First-principles data

compound	space group	theory	result	observed
ClMnSbSe2	C2/m	r²SCAN+rVV10	electron density-of-states effective mass 0.47 mₑ; electron effective mass in the lightest direction 0.18 mₑ; effective electron mass m_n* in the direction of largest mass 0.94 mₑ; interband spacing to the next-higher band at the electron band edge 0.66 eV; DOS effective mass m_d* for holes 1.87 mₑ; smallest principal effective mass of holes 0.42 mₑ	-
BeBr4Mg	C2/m	HSE06	calculated direct band gap 5.46 eV	-
Br3HgTl	Pnma	HSE06	calculated band gap 2.9 eV	-
Na2O3Zn2	C2/m	r2SCAN	density ρ 4.14 g/cm^3; signed distance to the hull of all other phases (positive above) 23 meV atom⁻¹; E_coh 3.51 eV per atom	-
BrRhS	Pmmn	r²SCAN+rVV10	net spin moment 0.0 μB per atom	-
CaO3Ti	Pnma	LDA	E_f -3.5 eV per atom	formation enthalpy -1661 kJ/mol (perovskite, orthorhombic, 298 K)
Th3Si3CH2	P-62m	the learned potential PET-MAD, at its own relaxed structure and not DFT's	MLIP-relaxed volume 18.24 Å^3/atom; ML-potential energy of formation for structures optimised with the same potential -0.425 eV per atom; MLIP energy above competing phases (MLIP-relaxed structures) 267 meV atom⁻¹	-
AgAl	P4/nmm	r2SCAN	E_f 0.0 eV per atom	-
YMgCI	P-3m1	HSE06+D3	calculated direct band gap 2.68 eV; density ρ 5.08 g/cm^3; signed distance to the hull of all other phases (positive above) 38 meV atom⁻¹	-
Na3SSe3V	R3c	HSE06	calculated direct band gap 1.52 eV	-
SrCaSn	Pnma	r²SCAN, averaged at 300 K	average effective mass of holes 0.57 mₑ	-
glaserite-type Tl2MoO4	P-3m1	r²SCAN+rVV10	net spin moment 0.0 μB per atom	-
MnNNi	P4/mmm	r2SCAN	E_f -0.4 eV per atom	-
ClOSc	Pmmn	rev-vdW-DF2	net spin moment 0.0 μB per atom	-
LaTcB2	Amm2	PET-MAD, harmonic (on a structure that the potential relaxed and DFT didn't)	lowest Γ-point optical phonon frequency from a machine-learned potential (negative if imaginary) 111 1/cm; MLIP highest zone-center phonon frequency without the non-analytical correction 862 1/cm; lowest vibrational wavenumber among modes that double the unit cell (machine-learned force field, negative when imaginary) -14 1/cm; MLIP minimum phonon frequency ω_min (negative if imaginary, otherwise 0) -30 1/cm; MLIP maximum phonon frequency 926 1/cm	-
Cl6Cs2HgTi	Fm-3m	r²SCAN+rVV10	volume 33 Å^3/atom	-